Calculated properties

LiNbO3-type O₃SnZn [R3c]; r2SCANh; theoretical smallest valence-to-conduction band separation at the same k-point 3.00 eV; theoretical energy gap including spin-orbit interaction 2.99 eV; D_calc 6.93 g/cm3; E_hull (compound itself excluded from the hull) 32 meV per atom [expt.: band gap = 3.4 eV]
NaAg4Ga2 [I4/mmm]; r²SCAN; D_calc 7.75 g/cm3; E_hull (compound itself excluded from the hull) 57 meV per atom; cohesive energy 2.64 eV/atom; D(EF) 0.28 per eV per atom